{"compound": "Th2YO2Se3", "space_group": "I4/mmm", "method": "r2SCAN", "energy of formation [eV/atom]": -2.89}
{"compound": "Sn3Se7", "space_group": "P-1", "method": "r2SCAN+rVV10", "energy of formation [eV/atom]": -0.38}
{"compound": "K3BAs2", "space_group": "P4_2/mnm", "method": "SCAN", "energy of formation [eV/atom]": -0.37}
{"compound": "InMo(BO3)2", "space_group": "C2/c", "method": "r2SCAN", "energy of formation [eV/atom]": -2.22}
{"compound": "NiCrGdSmSi4", "space_group": "Pmmn", "method": "r2SCAN", "energy of formation [eV/atom]": -0.73}
{"compound": "Sc5C2", "space_group": "R-3m", "method": "r2SCAN", "energy of formation [eV/atom]": -0.48}
{"compound": "CrIr2MoO10", "space_group": "P1", "method": "r2SCAN", "energy of formation [eV/atom]": -1.37}
{"compound": "IrMnBaO6", "space_group": "P-31c", "method": "r2SCAN", "energy of formation [eV/atom]": -1.79}
{"compound": "AlCdSrF7", "space_group": "P2/c", "method": "r2SCAN", "energy of formation [eV/atom]": -3.58}
{"compound": "Ni3EuSm4C", "space_group": "Cmcm", "method": "r2SCAN", "energy of formation [eV/atom]": -0.23}
{"compound": "potassium cyanide", "space_group": "R3m", "experiment": "KCN (Fm-3m): formation enthalpy = -113 kJ/mol (298 K)", "method": "r2SCAN", "energy of formation [eV/atom]": -0.35}
{"compound": "MoZrO5", "space_group": "P-1", "method": "r2SCAN+rVV10", "energy of formation [eV/atom]": -2.75}
{"compound": "MoZn2YO6", "space_group": "P1", "method": "r2SCAN", "energy of formation [eV/atom]": -2.35}
{"compound": "InZn4P5", "space_group": "P-1", "method": "r2SCAN+rVV10", "energy of formation [eV/atom]": -0.25}
{"compound": "GaAuHf", "space_group": "F-43m", "method": "r2SCAN", "energy of formation [eV/atom]": -0.58}
{"compound": "RuCrTe3", "space_group": "C2/m", "method": "r2SCAN+rVV10", "energy of formation [eV/atom]": -0.31}
{"compound": "Sr5GeAs2", "space_group": "Pnma", "method": "HSE06", "energy of formation [eV/atom]": -0.99}
{"compound": "chalcopyrite LISe", "space_group": "I-42d", "method": "r2SCAN+rVV10", "energy of formation [eV/atom]": -1.03}
{"compound": "Ti6IrCu", "space_group": "P21/m", "method": "r2SCAN", "energy of formation [eV/atom]": -0.35}
{"compound": "cobalt dibromide", "space_group": "Pnnm", "experiment": "CoBr2 (CdI2 type, P-3m1): formation enthalpy = -55 kcal/mol", "method": "r2SCAN+rVV10", "energy of formation [eV/atom]": -0.58}
{"compound": "VGa2Fe2O8", "space_group": "Cm", "method": "r2SCAN+U", "energy of formation [eV/atom]": -2.03}
{"compound": "FeCoNiCuSr2N4", "space_group": "P1", "method": "r2SCAN", "energy of formation [eV/atom]": -0.35}
{"compound": "MoSc2O5", "space_group": "P2_1/c", "method": "r2SCAN", "energy of formation [eV/atom]": -3.16}
{"compound": "LaMg2AsS5", "space_group": "P-1", "method": "r2SCAN+rVV10", "energy of formation [eV/atom]": -1.47}